{"formula": "reaction Rh(acac)(cod)* → Rh(cyclo[CCH2CH2CHCHCH2CH2CH])(acac)* + H* on Rh(211) precovered with 5.6 Al per nm²", "case": "1.78 nm² cell, acac: acetylacetonate, cod: 1,5-cyclooctadiene", "xc": "rev-vdW-DF2", "dTS(C-H), breaking bond [Å]": 1.45, "ν_imag of the transition state (magnitude, slab frozen) [cm^-1]": 584, "net Bader charge of the adsorbate at the transition state [e]": -1.01, "ZPE correction to the forward barrier [eV]": -0.20}
{"formula": "the reaction HCO* → CO* + H* on Al/Cu-terminated θ-CuAl2(101)", "xc": "rev-vdW-DF2", "dTS(C-H), breaking bond [Å]": 1.53, "ν_imag of the transition state (magnitude, slab frozen) [cm^-1]": 676, "net Bader charge of the adsorbate at the transition state [e]": -0.73, "ZPE correction to the forward barrier [eV]": -0.19}
{"formula": "reaction Ir(EtCp)(chd)* → Ir(cyclo[C(CHCH3)CHCHCHCH])(chd)* + H* on Ir(111) precovered with 5.6 CO per nm²", "case": "1.61 nm² cell, chd: 1,3-cyclohexadiene", "xc": "rev-vdW-DF2", "dTS(C-H), breaking bond [Å]": 1.52, "ν_imag of the transition state (magnitude, slab frozen) [cm^-1]": 825, "net Bader charge of the adsorbate at the transition state [e]": 0.46, "ZPE correction to the forward barrier [eV]": -0.15}
{"formula": "the reaction (CH3)2NNH2* → CH3N(CH2)NH2* + H* on Ru(0001) precovered with 3.1 Me-amd per nm²", "case": "1.59 nm² cell, Me-amd: N,N'-dimethylacetamidinate", "xc": "rev-vdW-DF2", "dTS(C-H), breaking bond [Å]": 1.44, "ν_imag of the transition state (magnitude, slab frozen) [cm^-1]": 957, "net Bader charge of the adsorbate at the transition state [e]": -0.12, "ZPE correction to the forward barrier [eV]": -0.15}
{"formula": "the reaction (Cp)* → cyclo[CCHCHCHCH]* + H* on Si-terminated PtSi(011) (axes b < a < c) precovered with 15.8 Si per nm²", "case": "1.58 nm² cell", "xc": "rev-vdW-DF2", "remark": "the surface itself rearranges; the search may have missed a lower arrangement of the layer", "dTS(C-H), breaking bond [Å]": 1.69, "ν_imag of the transition state (magnitude, slab frozen) [cm^-1]": 744, "net Bader charge of the adsorbate at the transition state [e]": -1.24, "ZPE correction to the forward barrier [eV]": -0.21}
{"formula": "the reaction Ta(CH3)* → Ta(CH2)* + H* on N-terminated ε-TaN(10-11)", "xc": "rev-vdW-DF2", "dTS(C-H), breaking bond [Å]": 1.52, "ν_imag of the transition state (magnitude, slab frozen) [cm^-1]": 1018, "net Bader charge of the adsorbate at the transition state [e]": 0.48, "ZPE correction to the forward barrier [eV]": -0.08}
{"formula": "the reaction CH3C(CH2)NH* → CH2C(CH2)NH* + H* on Hf/N-terminated HfN(100)", "xc": "rev-vdW-DF2", "dTS(C-H), breaking bond [Å]": 1.72, "ν_imag of the transition state (magnitude, slab frozen) [cm^-1]": 970, "net Bader charge of the adsorbate at the transition state [e]": -1.29, "ZPE correction to the forward barrier [eV]": -0.21}
{"formula": "the reaction EtCpH* → (EtCp)* + H* on Al/Ru-terminated RuAl(110)", "case": "EtCpH: 1-ethylcyclopentadiene", "xc": "rev-vdW-DF2", "dTS(C-H), breaking bond [Å]": 1.47, "ν_imag of the transition state (magnitude, slab frozen) [cm^-1]": 706, "net Bader charge of the adsorbate at the transition state [e]": -0.80, "ZPE correction to the forward barrier [eV]": -0.14}